Calculated properties

## gaseous CrO2Cl⁻, triplet, anion of: chlorodioxochromium
ωB97X-D3(BJ) results
E_ZPE: 0.188 eV

## bare TiN(100) surface, (1-ethyl-1,4-cyclohexadiene)(ethylbenzene)ruthenium adsorbed on a full inhibitor layer of 3-hexyne (bound by hexyne → C6H9* + ½ H2; 2.8 per nm²), less one molecule per cell,, 1.78 nm² cell
optB88-vdW//r²SCAN+rVV10 results
remark: not checked against measurements
energy change on adsorption of the intact molecule (negative if bound): -1.22 eV

## Cl on the Mo site at the coincidence interface between tetragonal MoSi2(110) and Ta-terminated TaN(0001) in the WC structure, one solute atom per 0.71 nm², matched at 4:9 surface cells, rotated by 0.1°, TaN strained by 2.8% and 2.5%
r²SCAN results
remark: this method missed its lab check; an idealized interface, with no sites tried inside the TaN; the host has moments that may be an artifact; the conductor would break within itself first
Rice-Wang ΔW_sep per solute, solute retained on the cleaved TaN surface (< 0 embrittling): -5.52 eV
change in Griffith work of interfacial separation due to the solute, per unit area, solute on the TaN free surface after cleavage: -1.25 J/m2

## 2×1-reconstructed Si(100) with both atoms of each dimer terminated by one H apiece, reaction Si-H* + MoCl5 → Si-MoCl4* + HCl at a full inhibitor layer of butylphosphonic acid (bound by BuPO3H2 + H* → PC4H10O3* + H2; 5.1 per nm²), 1.18 nm² cell
HSE06-D3(BJ)//r²SCAN+rVV10 results
remark: not checked against measurements; a surface atom is drawn up, over an unknown barrier; from a constrained structure, not a true saddle; its electronic state is in doubt; other bonds change too
ΔE‡ relative to the separated reactants: 3.26 eV
Ea from the adsorbed state: 3.83 eV
increase in TS energy caused by the inhibitor, relative to the uninhibited surface, each at its best site: 3.58 eV

## non-crystalline In-Zn oxide of metal composition In:Zn = 1:3, O atom (bonded to 1 In and 3 Zn at 1.94 to 2.40 Å), defect-free, quenched sample 1
r²SCAN with semicore states results
remark: such values missed their lab check; a learned potential made the glass
C_Q(¹⁷O): 5.16 MHz

## polar orthorhombic (Pca21) ZrO2 with Gd on 6.25% of the cation sites and compensating vacancies on 1.56% of the O sites, (111) film at 0% biaxial strain, one quasi-random Zr30Gd2O63 cell
r²SCAN results
remark: not checked against measurements
unit-cell dimension a: 5.288 Å
unit-cell parameter b: 5.098 Å
unit-cell parameter c: 5.150 Å

## the aqueous cleavage of the Ge-Sn bond of Ge(OH)3-SnH3 (a cluster model of GeSn) by F⁻, 3 further explicit waters, etchant at 1 mol/L, an alternative to the lowest path found, associative path
ωB97M-V/SMD//B3LYP-D4 results
remark: this method missed its lab check
Gibbs energy of activation at 25 °C taken as the largest increase from the reactants or any preceding minimum: 129.8 kJ/mol

## amorphous TiO2 with 4.1 OH per nm², reaction O-H* + MoO2Cl2 → O-MoO2Cl* + HCl, 1.46 nm² cell
HSE06-D3(BJ)//r²SCAN+rVV10 results
remark: r2SCAN+rVV10 missed its lab check on barriers; a higher saddle may lie on the way; one patch of a glass that a learned potential made
Ea from the adsorbed state: 0.36 eV
ΔE‡ relative to the separated reactants: -1.06 eV

## system of two uncharged Sc atoms in free space, lowest electronic state found, relative to the separate atoms
scalar-relativistic Hartree-Fock results
remark: not checked against measurements
two-body interaction energy at 0.2 Å separation: 8492.3 eV
two-body interaction energy at 0.25 Å separation: 5386.8 eV
two-body interaction energy at 0.3 Å separation: 3539.8 eV
two-body interaction energy at 0.35 Å separation: 2419.3 eV
two-body interaction energy at 0.4 Å separation: 1697.6 eV
two-body interaction energy at 0.45 Å separation: 1226.0 eV

## dissociative electron attachment to gas-phase WHF5 yielding F⁻ and WHF4
PBE0-D3(BJ)//ωB97X-D3(BJ) results
remark: not checked against measurements
thermochemical threshold Eth(0 K): 1.08 eV

## HF-induced splitting of SiF3-OSi(OH)3 (SiO2 model cluster) at its Si–O bond under aqueous conditions, 3 further explicit waters, etchant at 1 mol/L, associative path
LC-ωPBE-D3(BJ)/SMD//B3LYP-D4 results
remark: this method missed its lab check; the change with temperature is unreliable
log10 of the Eyring rate constant per bond (s⁻¹) at 80 °C and 1 M etchant: 7.3

## isolated I⁰–Hf⁰ atom pair, lowest electronic state found, classical scattering by the repulsive part of the potential, by centre-of-mass energy
scalar-relativistic r²SCAN results
remark: not checked against measurements
transport cross section at 100 eV: 5.85 Å²
transport cross section at 300 eV: 3.71 Å²
transport cross section at 1000 eV: 2.09 Å²
transport cross section at 3000 eV: 1.17 Å²

## pseudomorphic W on Au(100)
rev-vdW-DF2 results
remark: the same calculation in r2SCAN+rVV10 missed its lab check on wetting; a stack has a lower form in a 2×2 cell
energy cost per film atom of growing monolayer 1 from strain-free bulk metal (negative when wetting is favoured): 2.27 eV
energy per atom to add ML 2, referenced to strain-free bulk metal: -0.03 eV
energy per atom to add ML 3, referenced to strain-free bulk metal: 0.63 eV
first-monolayer wetting energy per unit area relative to the bulk metal (negative = wetting): 4.25 J/m2
mean adatom binding energy in the first ML, gas-phase atom reference (positive = bound): 6.46 eV
energy cost per atom of placing the first monolayer in the second layer, with the substrate's top layer above it: -1.30 eV

## Ir(211) with adsorbed Ir(CH2CHCH2)3
optB88-vdW//rev-vdW-DF2 results
remark: the same calculation in rev-vdW-DF2 missed its lab check on binding energies
Gibbs free energy change on adsorption (harmonic) at 200 °C and 10 Pa: -3.90 eV
Gibbs free energy change on adsorption (harmonic) at 300 °C and 10 Pa: -3.58 eV
Gibbs free energy change on adsorption (harmonic) at 400 °C and 10 Pa: -3.27 eV

## copper (Fm-3m, No. 225), Sc_Cu at the ISF on the (111) plane
PBEsol on r²SCAN geometries results
remark: not checked against measurements
segregation energy at the site closest to the fault plane (negative = bound): -0.045 eV

## an isolated pair of neutral Al and K atoms, lowest electronic state found, relative to the separate atoms
scalar-relativistic CCSD(T) results
remark: not checked against measurements
two-body interaction energy at 2.6 Å separation: 0.226 eV
two-body interaction energy at 2.8 Å separation: -0.163 eV

## monolayer MoS2, one impact of a neutral 75 eV Ar atom, incident along the normal, aimed at a point 0.1 Å from the middle of the widest gap between the top atoms, on a line that passes 1.73 Å from S at the top and 1.87 Å from S at the top, slab at 0 K, at the moment of the greatest force on the projectile
r²SCAN+rVV10 on r²SCAN geometries results
remark: not checked against measurements; one trajectory, not a mean
E_pot relative to the resting slab plus the isolated projectile: 12.88 eV

## the gas-phase reaction Ir(Me-amd)(chd) + H2 → IrH(chd) + HMe-amd, Me-amd: N,N'-dimethylacetamidinato, chd: 1,3-cyclohexadiene
ωB97M-V//PBE0-D3(BJ) results
remark: not checked against measurements
enthalpy of reaction at 298 K: 138.3 kJ/mol
ΔG_rxn at 298 K and 1 bar: 118 kJ/mol
ΔG_rxn at 500 K and 1 bar: 102 kJ/mol
ΔG_rxn at 700 K and 1 bar: 86 kJ/mol

## Bi-site vacancy in a freestanding two-dimensional BiOCl monolayer
rev-vdW-DF2 results
remark: a carrier spreads over the cell; such values missed their lab check
(-1/-2) CTL above the VBM: 0.92 eV
(-1/-2) CTL below the CBM: 1.83 eV
Fermi-level position of the -1/-2 charge-state transition, with the vacuum level as zero: -6.74 eV

## MoO2Cl2 adsorbed on Si0.5Ge0.5(100), with OH on each dimer's Si and H on its Ge, on alternate sides of the row, coverage 0.82 per nm², intact
r²SCAN+rVV10 results
remark: not checked against measurements; one random arrangement of the alloy; at best metastable, as a reacted form is lower in r2SCAN+rVV10
adsorption energy (negative if bound): -0.93 eV

## H2Se adsorbed on the clean Ru(0001) surface, coverage 0.99 per nm², reacted: split into Se (on Ru) and 2 × H (on Ru), 2 Se-H bonds opened
RPBE results
remark: the same calculation in r2SCAN+rVV10 missed its lab check; other products may be lower
energy of reactive adsorption from the gas phase, negative for exothermic adsorption: -3.42 eV

## alpha-arsenic selenide, substitutional silicon impurity at the arsenic site, on the 4e site with 3 Se neighbours at a mean 2.42 Å
HSE results
remark: a further charge may be stable; not checked against measurements
highest thermodynamically stable charge state: 1 e
lowest stable net charge: -1 e

## wurtzite GaN with B on 8.33% of the cation sites, (0001) film at +3% biaxial strain, one quasi-random Ga44B4N48 cell
r²SCAN results
remark: not checked against measurements
ε11^S (static, ⊥ c): 11.14
static k value along c at fixed strain: 11.21

## the gas-phase dissociative ionization e⁻ + InMe3(NMe3) → InMe3 + NMe3⁺ + 2 e⁻
ωB97M-V//ωB97X-D3(BJ) results
remark: not checked against measurements
thermochemical threshold Eth(0 K): 8.57 eV